Sc8RuGa2 (C2/m, no. 12) by r2SCAN -> mean Bader charge (Sc) 1.18 e, mean Bader charge (Ru) -4.02 e, mean Bader charge (Ga) -2.71 e